Within transition-state theory on r2SCAN+rVV10 (no better than guessing on published processes), the initial uptake of triethylaluminium after the inhibitor aniline (100 Pa; a full layer wherever it stays) on bare W(110) versus amorphous Si3N4 with 4.3 NH2 and 4.3 NH per nm² (precursor at 10 Pa) (remark: this method missed its lab check on sticking probabilities; first steps on ideal surfaces, not a film's selectivity; one patch of a glass that a learned potential made; the slab has a lower form; this approach missed its lab check on selectivity; uptake on W(110) may be too high) is found to have a log10 uptake rate on W(110) minus log10 uptake rate on Si3N4 at 150 °C of 0.0, a log10 uptake rate on W(110) minus log10 uptake rate on Si3N4 at 250 °C of 0.1 and a log10 uptake rate on W(110) minus log10 uptake rate on Si3N4 at 350 °C of 0.6.

Within optB88-vdW//rev-vdW-DF2, AlHI2 adsorbed on Al/Ni-terminated NiAl(110) (remark: the same calculation in rev-vdW-DF2 missed its lab check) is found to have an adsorption energy E_ads (negative = bound) of -2.12 eV and a formation energy relative to Al(s), HI(g) and H2(g) of -3.75 eV.

The reaction Zn* + 2 F* + Hdmae(g) → Zn vacancy + ZnF(dmae)(g) + HF(g) (dmae = 2-dimethylaminoethoxide) at a top Zn atom (originally bonded to 4 F and 1 O) on fluorinated wurtzite ZnO(10-10) with 11.9 F/nm² (1.34 nm² cell) was studied in ωB97M-V//r2SCAN+rVV10 (remark: r2SCAN+rVV10 missed its lab check on which materials etch; the surface is metastable, as it has a lower form), where its net reaction energy per atom removed equals 2.38 eV.

Within r2SCAN+rVV10, the reaction O-H* + (O)2InMe* → (O)3In* + CH4 (later ligand exchange; following O-H* + InMe3 → O-InMe2* + CH4 and then O-H* + O-InMe2* → (O)2InMe* + CH4; the grafted In is bonded to two O of the surface) on amorphous SiO2 with 4.1 OH per nm² (1.45 nm² cell) (remark: may be largely strain; one patch of a glass that a learned potential made) is found to have a d(In-O) of the new bond, product of 2.01 Å.

The etch step (*Ge)(*Si)(*SiH)SiH + H(g) → (*Si)(*SiH)SiH2 + *Ge• (H• breaking the Si-Ge back bond, from the Si side; Ge in place of one of the site's Si neighbours) on Si(100)-(2×1) surface with every surface dimer terminated by one H per atom (1.18 nm² cell) was studied in r2SCAN+rVV10 (remark: this method missed its lab check on barriers; no saddle was found; semilocal DFT tends to lower or remove radicals' barriers), where its transition-state energy relative to the initial state of the path equals 0.00 eV.

Within detailed balance with unit sticking on optB88-vdW//rev-vdW-DF2, WO2 adsorbed on Si-terminated tetragonal WSi2(112) (remark: the same calculation in rev-vdW-DF2 missed its lab check on binding energies; the surface itself rearranges) is found to have a log10 k_des (s⁻¹) at 200 °C of -42.9, a log10 k_des (s⁻¹) at 300 °C of -32.3 and a log10 k_des (s⁻¹) at 400 °C of -24.9.

gaseous InEt2 was studied in PBE0-D3(BJ), where its molecular dipole moment equals 0.46 D, its HOMO energy level equals -4.77 eV, its calculated H-L gap equals 2.58 eV, its zero-point energy (ZPE) equals 333.9 kJ mol⁻¹, its S°_298 equals 397 J/(mol K) and its calculated harmonic wavenumber of the strongest IR absorption band equals 3020 cm^-1.

cleavage of fluorine from surface-bound SiF2, with SiF and F both staying adsorbed, on C54-TiSi2(111) terminated by silicon was studied in rev-vdW-DF2 (remark: the surface itself rearranges), where its length of the breaking Si-F bond in the transition state equals 2.24 Å, its modulus of the imaginary harmonic frequency of the transition structure on a rigid slab equals 167 cm^-1, its net Bader charge of the adsorbate at the transition state equals -0.79 e and its ΔE_ZPE‡ for the forward reaction equals -0.03 eV.

An O atom (bonded to 1 In, 1 Ga and 1 Zn; 3.98 Å from the defect) at interstitial H (charge +1; as a hydroxyl; nearest metals Zn at 2.5 Å, In at 2.6 Å, Zn at 2.6 Å, Ga at 2.7 Å and Zn at 2.9 Å) in reduced-density amorphous InGaZnO4 (ρ = 5.53 g cm⁻³) was studied in HSE06 on r2SCAN geometries (remark: such values missed their lab check; a learned potential made the glass; the structure isn't a minimum in HSE06; includes a lasting rearrangement of the glass), where its C_Q (e²qQ/h) of ¹⁷O equals 4.86 MHz.

Within r2SCAN+rVV10, an unsupported 6-cation-layer (100) slab cleaved from ferroelectric o-HfO2 (Pca21) (polar axis c, with 2 H2O taken up on each face per 25 Å² cell) (remark: not checked against measurements) is found to have an effective coordination number (ECoN) of cation layer 1, counted from the surface (average of the two surfaces) of 6.6, an effective coordination number (ECoN) of cation layer 2, counted from the surface (average of the two surfaces) of 6.7 and an effective coordination number (ECoN) of cation layer 3, counted from the surface (average of the two surfaces) of 6.8.

Within RPBE//r2SCAN+rVV10, the reaction 1/2 F2(g) → F(surface) on W(110) + 1.2 F/nm² (adsorbed on the bare surface) (0.85 nm² cell) (remark: r2SCAN+rVV10 missed its lab check) is found to have an average ΔE of reaction over the coverage range from zero to the present coverage of -3.52 eV.

the reaction Pt(cyclo[CH2CH2CHCHCH2CHCHCH])* → Pt* + cyclo[CH2CH2CHCHCH2CHCHCH]* on Si-terminated PtSi(011) (axes b < a < c) was studied in harmonic transition-state theory on optB88-vdW//rev-vdW-DF2 (remark: the same calculation in rev-vdW-DF2 missed its lab check on barriers; the surface itself rearranges; a much lower path may exist; no saddle, and the path may rise further), where its log10 of the reverse reaction rate per site in s⁻¹ at unit coverages and 300 °C equals 9.3.

BH3 adsorbed on Rh(111) precovered with 23.8 B per nm² (1.01 nm² cell) was studied in rev-vdW-DF2 (remark: this method missed its lab check on clean surfaces; the surface itself rearranges; the layer rearranges into a lower form than its reference; an adsorbed state may be short-lived; the layer has a lower arrangement that the search missed), where its adsorption energy E_ads (negative = bound) equals -2.16 eV and its change in adsorption energy relative to the clean surface (positive = weaker binding) equals 0.53 eV.

Within vdW-DF2, SiMe3(NHSiMe3) adsorbed on bare Ir(111) (coverage 0.98 per nm², reacted: split into Si2C4H13N (on Ir) and 2 × CH3 (on Ir), 2 Si-C bonds opened) (remark: the same calculation in r2SCAN+rVV10 missed its lab check; other products may be lower) is found to have a reactive adsorption energy from the gas (negative if exothermic) of 0.68 eV.

Within PBEsol, antipolar orthorhombic (Pbca) ZrO2 with Sr on 6.25% of the cation sites and compensating vacancies on 3.12% of the O sites, with the dopants filling adjacent cation planes in turn, normal to the polar phase's c axis (stress-free, Zr30Sr2O62 cell) (remark: not checked against measurements) is found to have a ΔE relative to the polar Pca2_1 phase of -4.1 meV per formula unit.

An N atom (bonded to 2 C and Si, and to Si of the surface; one of 2 alike) of intact adsorbed SiH2(NMe2)2 on adsorbate-free (111) surface of CoSi2 with Si/Co/Si as its top three atomic layers (coverage 0.91 per nm²) was studied in PBEsol ΔSCF on r2SCAN+rVV10 geometries (remark: not checked against measurements; partly dissociated, with a bond stretched by over 18%), where its core-level N 1s binding-energy shift (relative to N bonded to 2 C and Si in gaseous SiH2(NMe2)2, after adding the adsorbate-free surface's work function) equals -0.07 eV.

Within r2SCAN+rVV10, the 180° DW on (11-20) in wurtzite-type Al0.917Sc0.042B0.042N (the armchair inversion boundary, one random arrangement of 240 sites) is found to have an average aluminum bond length within a domain of 1.890 Å, an average scandium bond length within a domain of 2.049 Å, an average boron bond length within a domain of 1.665 Å, a ⟨d(Al)⟩ at the DW of 1.883 Å, a ⟨d(Sc)⟩ at the DW of 2.054 Å and a ⟨d(B)⟩ at the DW of 1.659 Å.

Ru-site Cu at the commensurate RuAl(110)/TiN(111) heterointerface, N-terminated on the TiN side (substituting on the most compressed Ru site, one solute atom per 1.64 nm², matched at 13:21 surface cells, rotated by 11.3°, TiN strained by 1.7% and -1.2%) was studied in r2SCAN (remark: not checked against measurements; an idealized interface, with no sites tried inside the TiN), where its energy of the segregated solute minus that of the solute on a substitutional site in bulk RuAl equals 0.04 eV.

Within CCSD(T)//PBE0-D3(BJ), the gas-phase reaction WMe6 + H2O → WMe5(OH) + CH4 (remark: not checked against measurements; the barrier from the reactants' complex may be much higher) is found to have a Δ‡H (one step, 298 K, from separated reactants) of 41.1 kJ mol⁻¹.

Within r2SCAN-D4//ωB97X-D3(BJ), ion-pair production in the gas phase (e + TaCl4(O2CH) → TaCl4⁺ + O2CH⁻ + e) (remark: not checked against measurements) is found to have a 0 K thermochemical threshold energy of 7.90 eV.

interstitial molecular O2 in amorphous In-Ga-Zn-O with In:Ga:Zn of 1:1:2 (at a site beside a void where it rests at charge 0 as a triplet O2 molecule, with O bonded to no metal, and O bonded to no metal, Fermi level at the conduction band minimum, against O2 gas) was studied in DD-PBE0 (remark: a learned potential made the glass; not checked against measurements, and a related check on crystals missed; without dispersion; one site in one model), where its formation energy of the defect in the 0 charge state equals 0.51 eV, its formation energy of the defect in the -1 charge state equals -0.91 eV and its formation energy of the defect in the -2 charge state equals -1.48 eV.

Within harmonic transition-state theory on rev-vdW-DF2, the reaction Ti(N(CH3)2)2Cl* + AlH(CH3)2Cl* → TiH(N(CH3)2)2Cl* + Al(CH3)2Cl* on Al-terminated Al3Ti(110) (remark: this method missed its lab check on barriers; an adsorbate has partly split; only an estimate, as no saddle converged) is found to have a log10 of the reverse reaction rate per site in s⁻¹ at unit coverages and 300 °C of 8.2.

the gas-phase reaction B(OiPr)3 + NH3 → B(NH2)(OiPr)2 + iPrOH was studied in transition-state theory on r2SCAN-D4//PBE0-D3(BJ) (remark: not checked against measurements; the barrier from the reactants' complex may be much higher), where its log10 of the effective first-order rate constant in s⁻¹ for 100 Pa of coreactant at 200 °C equals -9.1, its log10 of the effective first-order rate constant in s⁻¹ for 100 Pa of coreactant at 300 °C equals -7.2 and its log10 of the effective first-order rate constant in s⁻¹ for 100 Pa of coreactant at 400 °C equals -5.8.

Within rev-vdW-DF2//r2SCAN+rVV10, the etch step H(g) → H (on its neighbour Si), with the surface's Ge-Si parted (the first reaction of H• near the Ge-Si back bond of (*Si)2GeF2; once the site has reacted with 1 F2) on Si0.5Ge0.5(100)-(2×1), with one F on each dimer atom (at a site where one Si atom starts bonded to Si at 2.35, Ge at 2.39, Ge at 2.39, Ge at 2.40 Å, 1.22 nm² cell) (remark: not checked against measurements; one random arrangement of the alloy) is found to have a reaction energy relative to the separated reactants of -1.22 eV.